{"formula": "Fe6PtGa", "sg": "P4/mmm", "xc": "GGA-PBE", "formation energy from the elements [eV atom⁻¹]": -0.08}
{"formula": "antifluorite K2PtCl6", "sg": "Fm-3m", "xc": "PET-OMat-S (machine-learned potential)", "formation energy from the elements [eV atom⁻¹]": -1.41, "experiment": "formation enthalpy = -299.5 kcal/mol (298 K)"}
{"formula": "Li2Ga2Se3Te", "sg": "P3m1", "xc": "DFT-LDA", "remark": "doubtful: it includes the strain energy of another functional's geometry", "formation energy from the elements [eV atom⁻¹]": -0.46}
{"formula": "TeI2", "sg": "P42/mnm", "xc": "DFT-LDA", "formation energy from the elements [eV atom⁻¹]": -0.31}
{"formula": "Cu2Mn2AsSb", "sg": "P4mm", "xc": "GGA-PBE", "remark": "not the ground state", "formation energy from the elements [eV atom⁻¹]": -0.03}
{"formula": "GaIn3N4", "sg": "P3m1", "xc": "PET-MAD-S 1.6 (machine-learned potential)", "formation energy from the elements [eV atom⁻¹]": -0.21}
{"formula": "TiMoSi", "sg": "F-43m", "xc": "GGA-PBEsol", "formation energy from the elements [eV atom⁻¹]": 0.29}
{"formula": "LaCuNCl", "sg": "R3m", "xc": "PET-MAD-S 1.6 (machine-learned potential)", "formation energy from the elements [eV atom⁻¹]": -1.30}
{"formula": "Ga3Al2Sb3Bi2", "sg": "R3m", "xc": "WC", "remark": "doubtful: it includes the strain energy of another functional's geometry", "formation energy from the elements [eV atom⁻¹]": -0.03}
{"formula": "Au2SiCO", "sg": "Amm2", "xc": "GGA-PBEsol", "formation energy from the elements [eV atom⁻¹]": 0.41}
{"formula": "SrLaAuSi3", "sg": "Amm2", "xc": "DFT-LDA", "formation energy from the elements [eV atom⁻¹]": -0.71}
{"formula": "Sn2STe", "sg": "P4/mmm", "xc": "GGA-PBE", "formation energy from the elements [eV atom⁻¹]": -0.26}
{"formula": "Ba5Co2SbO10", "sg": "P1", "xc": "PBE+U", "formation energy from the elements [eV atom⁻¹]": -2.44}
{"formula": "InNaO", "sg": "P4/mmm", "xc": "GGA-PBEsol", "formation energy from the elements [eV atom⁻¹]": -0.96}
{"formula": "MgCdZn2Te4", "sg": "P-4m2", "xc": "MACE-MPA-0 (machine-learned potential)", "formation energy from the elements [eV atom⁻¹]": -0.58}
{"formula": "CuSbTe2", "sg": "P3m1", "xc": "DFT-LDA", "formation energy from the elements [eV atom⁻¹]": 0.14}